First-principles data

r²SCAN+rVV10 run on Pd3Pb2Se2 (R-3m) finished: volume = 21.2 Å³/atom
r2SCAN run on La2MgSi2Te2 (P3m1) finished: density = 5.10 g/cm³, energy above competing phases = 87 meV/atom, cohesive energy = 4.43 eV/atom, states at Fermi level = 0.28 per eV per atom